Simulation summary

Within DFT-r2SCAN, a neutral gallium-on-zinc antisite (next to 2 Ga and 1 Zn) in Ga$_{2}$Zn$_{4}$Ba$_{3}$ in No. 12 (pure-element reservoirs, 27-atom supercell) is found to have a formation energy of -0.60 eV.
Within MACE-MPA-0 (machine-learned potential), a neutral rhodium vacancy in RhPO$_{5}$ in No. 15 (pure-element reservoirs, 28-atom supercell) is found to have a formation energy of 7.06 eV.
Neutral interstitial nitrogen in CuRh$_{2}$Ge in No. 225 (pure-element reservoirs, 32-atom supercell) was studied in DFT-r2SCAN, where its formation energy equals 3.14 eV.
A neutral tin vacancy (site 1 of 4) in Sn$_{2}$Ge$_{5}$ in No. 1 (28-atom supercell, Sn-rich conditions) was studied in DFT-PBEsol, where its formation energy equals 1.88 eV.
A neutral copper vacancy (site 1 of 2) in Al$_{2}$CuY in No. 12 (pure-element reservoirs, 36-atom supercell) was studied in DFT-PBEsol, where its formation energy equals 1.83 eV.
Within optB88-vdW, a neutral palladium vacancy in Pd$_{2}$LaCaAs$_{2}$ in No. 164 (pure-element reservoirs, 24-atom supercell) (remark: doubtful: it includes the strain energy of another functional's geometry) is found to have a formation energy of 1.03 eV.
A neutral scandium vacancy in ScLuB$_{2}$O$_{6}$ in No. 148 (pure-element reservoirs, 40-atom supercell) was studied in r²SCAN+D3(BJ) (remark: doubtful: it includes the strain energy of another functional's geometry), where its formation energy equals 15.52 eV.
A neutral sodium vacancy (site 3 of 4) in MgNa$_{4}$Si$_{2}$Se$_{6}$ in No. 5 (pure-element reservoirs, 26-atom supercell) was studied in DFT-r2SCAN, where its formation energy equals 3.19 eV.
Within DFT-PBEsol, neutral interstitial hydrogen in ordered Mg$_{0.5}$Cd$_{0.25}$Zn$_{0.25}$O in No. 8 (pure-element reservoirs, 32-atom supercell) is found to have a formation energy of 0.71 eV.
A neutral aluminum vacancy (site 1 of 4) in Al$_{7}$As$_{4}$Sb$_{3}$ in No. 44 (pure-element reservoirs, 28-atom supercell) was studied in MACE-MPA-0 (machine-learned potential), where its formation energy equals 2.46 eV.
A neutral V vacancy in TiVInC in P-3m1 (32-atom cell, from the pure elements) was studied in DFT-HSE06 (remark: doubtful: it includes the strain energy of another functional's geometry), where its formation energy equals 2.79 eV.
Within PET-OMat-S (machine-learned potential), a neutral Ni-on-Pd antisite (next to 6 Ni and 6 Pd) in Pd3Ni2 in C2/c (30-atom cell, Pd-rich) is found to have a formation energy of 0.02 eV.
A neutral Fe-on-Mn antisite in Ti2MnFe in Fm-3m (32-atom cell, from the pure elements) was studied in MACE-MPA-0 (machine-learned potential), where its formation energy equals -0.17 eV.
Within r²SCAN+D3(BJ)-ATM, a neutral antimony vacancy in AlGaNSb in No. 9 (pure-element reservoirs, 40-atom supercell) is found to have a formation energy of 2.40 eV.
Within DFT-HSE06, a neutral carbon vacancy (next to 1 Nb and 5 Ta) in ordered Ta$_{1.5}$Nb$_{0.5}$VC$_{3}$ in No. 99 (pure-element reservoirs, 48-atom supercell) (remark: doubtful: it includes the strain energy of another functional's geometry) is found to have a formation energy of 0.47 eV.
Within r²SCAN+D3(BJ), the neutral silicon self-interstitial in Re$_{7}$U$_{4}$Si$_{6}$ in No. 229 (pure-element reservoirs, 34-atom supercell) is found to have a formation energy of 3.35 eV.
Within SevenNet-0 (machine-learned potential), a neutral zinc vacancy in ZnCa$_{3}$O$_{4}$ in No. 65 (pure-element reservoirs, 32-atom supercell) is found to have a formation energy of 4.06 eV.
Within DFT-HSE06, a neutral oxygen vacancy in NiNaO$_{6}$I in No. 149 (pure-element reservoirs, 27-atom supercell) is found to have a formation energy of 1.88 eV.
Within SCAN, a neutral indium-on-magnesium antisite (site 3 of 3) in InMg$_{5}$ in No. 65 (36-atom supercell, In-rich conditions) (remark: doubtful: it includes the strain energy of another functional's geometry) is found to have a formation energy of -0.61 eV.
Within DFT-HSE06, a neutral O vacancy (3-fold site) in KLa2TaO6 in R3 (30-atom cell, from the pure elements) (remark: doubtful: it includes the strain energy of another functional's geometry) is found to have a formation energy of 6.41 eV.
Within DFT-r2SCAN, a neutral fluorine vacancy in SnMn$_{2}$F$_{6}$ in No. 162 (pure-element reservoirs, 27-atom supercell) is found to have a formation energy of 5.22 eV.
A neutral F interstitial in Mg3Zn4S7 in Cm (42-atom cell, from the pure elements) was studied in DFT-PBEsol, where its formation energy equals -2.17 eV.
Within vdW-DF2, a neutral indium-on-gallium antisite (site 2 of 3) in Ga$_{3}$In$_{3}$PAs$_{5}$ in No. 6 (pure-element reservoirs, 24-atom supercell) (remark: doubtful: it includes the strain energy of another functional's geometry) is found to have a formation energy of 0.85 eV.
Within r²SCAN+SOC, a neutral niobium vacancy (site 1 of 2) in WNb$_{2}$TaP$_{4}$ in No. 25 (pure-element reservoirs, 32-atom supercell) (remark: doubtful: it includes the strain energy of another functional's geometry) is found to have a formation energy of 3.99 eV.
Within DFT-PBEsol, a neutral Au-on-Ni antisite in Ni2AuGa in P4/mmm (32-atom cell, from the pure elements) is found to have a formation energy of 0.52 eV.
A neutral silicon vacancy (3-fold site) in Si$_{6}$C$_{5}$Ge in No. 21 (pure-element reservoirs, 48-atom supercell) was studied in r²SCAN+D3(BJ) (remark: doubtful: the cell isn't fully relaxed), where its formation energy equals 1.40 eV.
A neutral Si vacancy (site 5 of 5) in SnSi11 in P31m (36-atom cell, Si-rich) was studied in MACE-MPA-0 (machine-learned potential), where its formation energy equals 2.77 eV.
Within DFT-PBEsol, a neutral titanium vacancy (10-fold site) in NiRhTi$_{2}$Sb$_{2}$ in No. 160 (pure-element reservoirs, 24-atom supercell) is found to have a formation energy of -0.14 eV.
A neutral aluminum vacancy in AlMn$_{2}$Ti in No. 123 (pure-element reservoirs, 32-atom supercell) was studied in r²SCAN+rVV10 (remark: doubtful: it includes the strain energy of another functional's geometry), where its formation energy equals 3.52 eV.
Within DFT-r2SCAN, a neutral nitrogen vacancy (site 5 of 5) in Zr$_{3}$Hf$_{3}$CN$_{5}$ in No. 25 (pure-element reservoirs, 24-atom supercell) (remark: doubtful) is found to have a formation energy of 3.46 eV.
A neutral indium vacancy (9-fold site) in In$_{2}$AuNi$_{3}$ in No. 187 (pure-element reservoirs, 36-atom supercell) was studied in r²SCAN+rVV10, where its formation energy equals 3.14 eV.
Within DFT-PBEsol, a neutral copper vacancy in AlCuRhTi in No. 216 (pure-element reservoirs, 32-atom supercell) is found to have a formation energy of 0.73 eV.